| compound | symmetry | system | observed | method | remark | result |
|---|---|---|---|---|---|---|
| Al3VN4 | P63/mmc | - | - | r2SCAN meta-GGA | - | electronic contribution to the dielectric constant from r2SCAN 9.73 |
| B3 CaTe | - | - | CaTe (B1, Fm-3m): density = 4.33 g/cm³; CaTe (Fm-3m): cohesive energy = 662 kJ/mol (heats of formation) | r2SCAN+rVV10 | - | mass per unit volume 3.19 g/cm³; cohesive energy of the solid 3.96 eV/atom |
| LiSr2IrO6 | Cmc21, orthorhombic | - | - | r2SCAN meta-GGA | - | relative mass loss Δm/m0 for the first O2 release step 1.9 % |
| CuAl2O3(OH) | P21/c, monoclinic | - | - | r2SCAN+D4 | - | incompressibility 159 GPa |
| graphite (C) | P63/mmc, hexagonal | - | mean surface energy = 0.11 J/m² (graphite, powder) | r2SCAN+D4 | - | degree of elongation of the equilibrium particle shape 1; flatness of the equilibrium crystal habit 26.85; Wulff area fraction of the main facet family 91 %; area-weighted mean surface energy from the Wulff construction 0.50 J/m2; Wadell sphericity of the Wulff polyhedron 0.25 |
| K5PS | P63/mmc | - | - | r2SCAN+rVV10 | - | mass per unit volume 1.79 g/cm³; decomposition energy (negative if stable) 25 meV per atom; cohesive energy of the solid 2.33 eV/atom |
| ZnGeO3 | C2/m, monoclinic | - | - | r2SCAN meta-GGA | - | volume 10.4 Å^3/atom |
| CuGaTeS (110) | Cc, monoclinic | - | - | r2SCAN meta-GGA | - | specific surface energy 0.44 J/m2 |
| CaO | P63/mmc, hexagonal | - | CaO (phase not stated): electron mass = 0.5 m_e (700 K, Hall mobility) | r2SCAN meta-GGA | - | m*_DOS,e 1.66 m0; hole density-of-states effective mass 2.49 m0; minimum CB to CB+1 separation ΔE_min around the CBM 0.60 eV; minimum directional electron effective mass 0.70 m0; maximum directional electron effective mass 0.79 m0; splitting between the spin-up and spin-down conduction band minima 0.00 eV |
| PbLu2S4 | Fd-3m, cubic | - | - | r2SCAN+rVV10 | - | volume 26.6 Å^3/atom |
| Ge2ClF3 | P212121, orthorhombic | - | - | r2SCAN+rVV10 | - | volume 18.4 Å^3/atom |
| RuTa2O6 | P42/mnm, tetragonal | neutral vacancy on the O sublattice (V_O), O-rich limit | - | r2SCAN meta-GGA | - | ΔEf 5.23 eV |
| Zr2Ge2SbTe | P4/nmm | - | - | r2SCAN meta-GGA | - | net magnetic moment μ 0.00 Bohr magnetons per atom |
| BaCu4Se2S | Cmcm | - | - | r2SCAN meta-GGA | - | net magnetic moment μ 0.00 Bohr magnetons per atom |
| TiGaGe | P4/nmm, tetragonal | - | - | r2SCAN meta-GGA | the magnetic order is undecided | largest atomic magnetic moment 0.20 μ_B; μ_0M_s 0.06 T; modulus of the electron spin polarization P(EF) 19 %; FM stabilisation energy against the most favourable competing order 2 meV per magnetic atom |
| MgGa26N27 | F-43m, cubic | neutral vacancy on the N sublattice (V_N), N-rich limit | - | r2SCAN meta-GGA | - | ΔEf 1.14 eV |
| Nb7As2S14 | P21 | (010) surface, another cut | - | r2SCAN meta-GGA | - | specific surface energy 0.18 J/m2 |
| Ni4V9O27 (100) | P1, triclinic | - | - | r2SCAN+U | - | anion-site hydrogen adsorption energy ΔE_ads -2.60 eV |
| Lu7GeNb7WO32 | P1 | - | - | r2SCANh | - | formation energy per atom -3.23 eV/atom |
| Rb8Al8O15(O2) | P1, triclinic | - | - | r2SCAN meta-GGA | - | volume 15.5 Å^3/atom |
| ZnMo2O7 | P21/c | - | - | r2SCAN meta-GGA | - | mass per unit volume 3.92 g/cm³; decomposition energy (negative if stable) 20 meV per atom; cohesive energy of the solid 5.26 eV/atom |
| Gd4IrTe3 | I-43m, cubic | - | - | r2SCAN+rVV10 | - | mass per unit volume 8.61 g/cm³; decomposition energy (negative if stable) -2 meV per atom; cohesive energy of the solid 5.48 eV/atom; D(EF) 0.20 per eV per atom |
| Na26Li2Mg24RhBi25 | P4, tetragonal | - | - | r2SCAN+rVV10 | - | elastic shear modulus 16 GPa; tensile modulus 40 GPa |
| BaAl2Se4 | I-4, tetragonal | - | - | HSE06 hybrid DFT | - | theoretical minimum direct band gap 3.95 eV; bandgap calculated with spin–orbit coupling (SOC) 3.83 eV |
| Na (310) | P42/mnm, tetragonal | - | Na (bcc, Im-3m): mean surface energy = 0.273 J/m² (polycrystal, ultrasonic measurement) | r2SCAN meta-GGA | - | specific surface energy 0.24 J/m2 |
| Zn2GeTe4 (001) | I-4, tetragonal | - | - | r2SCAN+rVV10 | - | specific surface energy 0.51 J/m2 |
| Mg2CdTeSe2 | Cmc21, orthorhombic | - | - | r2SCAN+rVV10 | - | hole polaron level above the VBM 0.76 eV; STH binding energy 0.11 eV |
| chalcopyrite LiGaTe2 | I-42d, tetragonal | H interstitial defect (H_i) | - | r2SCAN, against HSE06's band edges | - | donor level below the CBM 1.37 eV; acceptor level position above Ev 1.16 eV; distance of the deepest charge transition level from the closer band edge 1.16 eV; formation energy of interstitial H⁺ with the Fermi level at the valence band maximum 0.85 eV |
| AcBi12Sc11O36 | P1, triclinic | - | - | r2SCANh | - | theoretical E_gap 3.49 eV |
| ThHfO4 | C2/c | (12-1) surface | - | r2SCAN meta-GGA | - | specific surface energy 1.09 J/m2 |
| Na3Sr4AgTe4F4 | P-42m | - | - | r2SCAN+rVV10 | - | mass per unit volume 4.87 g/cm³; cohesive energy of the solid 4.14 eV/atom |
| RbTiO3 | P-1, triclinic | - | - | r2SCAN meta-GGA | - | net magnetic moment μ 0.00 Bohr magnetons per atom |